First-principles data

formula  symmetry  system  functional  remark  result
Cs₃KTe₂Cl₈I₄  No. 115  -  SevenNet-l3i5 (machine-learned potential)  -  ΔEf -1.19 eV/atom
Sn4CdHg3Se8  R3m  -  HSE06+D3  -  volume 30.8 Å³/atom
Ti5CrC2N4  P1  neutral Ti vacancy (site 1 of 5), 24-atom cell, from the pure elements  PBEsol  -  defect formation enthalpy ΔHf 5.60 eV
RbFeMo2O8  P-3  (10-10) surface, 4.9 Å film  AM05  not the ground state  electron affinity χ 5.97 eV
TiGeN2O  Cc  (010) surface, 9.0 Å film  AM05  -  valence band maximum below the vacuum level 4.97 eV
HfZr₃Pd₄Ge₄  No. 6  -  PET-OMat-S+D3(BJ) (machine-learned potential)  -  modulus of rigidity (Hill average) 78.37 GPa; Young's modulus (Voigt–Reuss–Hill average) 202.1 GPa; Γ-point frequency of the computational cell's topmost phonon branch 259.0 1/cm; formation energy referenced to the Pnma phases of ZrPdGe and HfPdGe -0.447 meV/atom; VRH Poisson's ratio 0.289; longitudinal acoustic velocity (polycrystalline average) 5.229 km s⁻¹
Sc₅Ir₆Sn  No. 12  neutral Ir-on-Sc antisite defect (IrSc) (site 2 of 3), 24-atom supercell, referenced to the pure elements  r2SCAN  -  defect formation enthalpy ΔHf 3.50 eV
A-site-ordered perovskite CaPd₃V₄O₁₂  -  substitutional Mo impurity at the vanadium site (Mo_V), site fraction 1/8  r2SCAN  -  ΔE_sub 1.47 eV
Al4Se5S  Cm  -  rVV10  -  bulk elastic modulus 38 GPa
IrNi₃Se₈  -  neutral Ni vacancy (VNi) in a sheet, calculated in a cell of 36 atoms  HSE06  -  mean density of states in a window of roughly ±0.4 eV centred on EF 0.224 states/eV per atom
AlInCu  Ima2  -  r2SCAN  -  mean density of states in a window of roughly ±0.4 eV centred on EF 0.332 states/eV per atom; formation energy referenced to the I4/mcm phases of Al₂Cu and In₂Cu 82.10 meV/atom
La₅CoAu₂(100) surface  No. 55  slab thickness = 4.5 Å  r2SCAN  -  mean nearest-neighbour (NN) spacing 2.869 Å; slab thickness between the outermost nuclei 3.220 Å; shortest nearest-neighbor distance 2.718 Å
Ca2ZnNSb  P21/m  -  HSE06  -  ΔEf -0.82 eV/atom
Hf2Cr3Si  P63/mmc  Nb substituting for Hf, 1 in 12  SOGGA  -  mean density of states in a window of roughly ±0.4 eV centred on EF 0.886 states/eV per atom
CuMnSeTe  No. 8  neutral Se-on-Te antisite defect (SeTe), calculated in a cell of 32 atoms  PBEsol  -  mean density of states in a window of roughly ±0.4 eV centred on EF 0.525 states/eV per atom; degree of spin polarisation around EF -0.94 %; total spin moment ms of the cell 0.444 Bohr magnetons; maximum local spin moment 3.955 Bohr magnetons
Co3Ni5  P2/m  -  r2SCAN  -  mean density of states in a window of roughly ±0.4 eV centred on EF 0.941 states/eV per atom; degree of spin polarisation around EF -71.76 %; maximum local spin moment 1.944 Bohr magnetons
rock-salt CrN(001) surface  -  slab thickness = 6.1 Å  LDA (VWN)  not the ground state  total magnetic moment per atom 0.76 Bohr magnetons per atom
Mg₆IrPd₂  No. 164  neutral Mg vacancy (VMg) (next to 3 Ir, 7 Mg and 4 Pd), calculated in a cell of 36 atoms  r2SCAN  -  mean density of states in a window of roughly ±0.4 eV centred on EF 0.338 states/eV per atom
Zr₃GeO₈  No. 121  substitutional La impurity at the Zr site (LaZr) (8-fold site), site fraction 1/12  r2SCAN  -  ΔE_sub 3.42 eV
Co₃Pt₃Cu  No. 160  -  EAM (force field)  -  modulus of rigidity (Hill average) 60.28 GPa; Young's modulus (Voigt–Reuss–Hill average) 163.9 GPa; second-order elastic constant C11 296.5 GPa; second-order elastic constant C12 160.0 GPa; second-order elastic constant C13 135.7 GPa; second-order elastic constant C33 293.5 GPa
Mg₂Ge₂Sb₃As  No. 5  -  HSE06  -  average nearest-neighbor distance around As (CN = 4) 2.544 Å; average nearest-neighbor distance around Sb (CN = 4) 2.729 Å
Ni₂In₃  No. 164  substitutional Ir impurity at the In site (IrIn) (6-fold site), site fraction 1/18  optB88-vdW  doubtful: it includes the strain energy of another functional's geometry  ΔE_sub 1.17 eV
SnTe3  P4/nmm  (100) surface, 8.8 Å film  PBEsol  -  mean nearest-neighbour (NN) spacing 2.909 Å; slab thickness between the outermost nuclei 7.068 Å; shortest nearest-neighbor distance 2.728 Å
TaH₂  -  (111) slab, ~10 Å thick, outermost H replaced by Cl  MS-B86bl  -  electron work function 3.41 eV